Q: What does DFT (PBEsol) give for A15 Nb3Si (Pm-3n) (at 8 GPa)?
A: The calculated electronic band gap is 0.0 eV.
In experiments on Nb3Si (A15, Pm-3n) at ambient pressure, the band gap is 0 eV (a metal, no gap).

Task: estimate the DFT-LDA result for LuPd$_2$ (#139) (on the lattice of LuAg2) (remark: doubtful).
Answer: mean Fermi velocity ⟨v$_F$⟩ 4.125 10⁵ m/s